Computed values

bare cubic TaN(100), distorted, surface Ta atom (bonded to 5 N, and to Si of the adsorbate; 0.5 Å below the adsorbate-free surface's top heavy atom) beside reacted SiI4 (split into I2Si (on Ta) and 2 × I (on Ta)), coverage 0.65 per nm² by PBEsol ΔSCF on r²SCAN+rVV10 geometries (remark: its lab check passed, but had no case like this; the thin slab distorts; the surface is metastable, as it has a lower form; the slab is probably too thin, so it may be 0.4 eV off; its calibration, in a metal, may not carry over; other products may be lower) → core-level Ta 4f7/2 binding energy (from the Fermi level, calibrated to one measured line) 23.40 eV
clean (110) surface of tantalum, surface Ta atom (bonded to 2 H and 10 Ta, and to Si of the adsorbate; 0.1 Å above the adsorbate-free surface's top heavy atom; one of 2 alike) beside reacted trisilylamine (split into H3NSi3 (on Ta) and 6 × H (on Ta)), adsorption density 0.81 nm⁻² by r²SCAN ΔSCF on r²SCAN+rVV10 geometries (remark: its lab check passed, but had no case like this; other products may be lower) → core-level Ta 4f7/2 binding energy (from the Fermi level, calibrated to one measured line) 21.95 eV, core-level Ta 4f7/2 binding-energy shift (relative to the substrate's own line) 0.38 eV, initial-state part of the Ta 4f7/2 shift (relative to the substrate's own line) 0.32 eV, final-state (screening) part of the Ta 4f7/2 shift (relative to the substrate's own line) 0.06 eV